## sapphire (Al2O3), substitutional Ga impurity at the Al site (GaAl), charge -1, spin 1/2, about C3 symmetry, nucleus: Al with 6 O at 1.81 to 1.99 Å, 3.67 Å from the atom with the most spin, mean of 3 alike
HSE06 results
remark: this charge is never the stable one; the isotropic part lacks core polarization
isotropic ²⁷Al hyperfine coupling a: 9.09 MHz
axial ²⁷Al hyperfine coupling b (A∥ = a + 2b): 0.40 MHz